Simulation summary

Task: estimate the r2SCAN+rVV10, with HSE06's ε∞ result for LaO4 (Pmn2_1).
Answer: static k value 13.4